Calculated properties

At the r²SCAN+rVV10 level, an interstitial copper atom (Cuᵢ) in K₈Hg₂In₅VTe₁₆ (space group P-42m) shows a Cu binding energy (one added atom) of 0.07 eV, an effective volume of one added copper atom of 8.8 Å^3 and a change in total magnetic moment of the cell on adding one Cu atom of 1 Bohr magnetons. According to learned potential, on a structure that it relaxed and DFT didn't, a NaHf₃N₄(0001) slab (space group R-3m) (slab: large) has a MLIP adsorption energy of CO at the MLIP-relaxed geometry, without DFT relaxation of -0.26 eV. According to r2SCAN, an interstitial hydrogen atom (Hᵢ) in LaTi₆N₉ (space group P-31m) (remark: may include the filling of a band) has a H binding energy (one added atom) of 0.04 eV. At the r²SCAN+rVV10 level, Ag₂HgSnTeS₃ (space group Cm) shows a density of 6.05 g/cm^3, an E_compound − E_competing phases of 49 meV atom⁻¹ and a cohesive energy per atom of 3.03 eV atom⁻¹. At the r2SCAN level, a BaCaPd₄Si₄(31-3) slab (space group C2) shows a surface formation energy of 1.01 J m-2. According to r²SCAN+D4, GaSeI (space group R3m) has a shear elastic modulus of 14 GPa and an E of 36 GPa. According to r²SCAN+rVV10, Sr₃SnS₄ (space group Pmmm) has a theoretical Eg of 1.62 eV. According to r2SCAN, Mo₆NiZn₃N₂ (space group P1) has a theoretical Eg of 0.00 eV.